Calculated properties

a bilayer of α-In2Se3 (fourfold side down) on α-In2Se3 (fourfold side up) midway between AcBbA BcCaB and AcBbA CaAbC stacking, at -1% biaxial strain, sites lettered from the bottom, anions in capitals / DFT-LDA (remark: not checked against measurements; a layer's own planes slip at some shifts, so it may keep its form only by symmetry) / energy referenced to the AcBbA BcCaB stacking sequence 19.85 meV per unit cell / vertical distance between the nearest atomic planes of adjacent layers 3.061 Å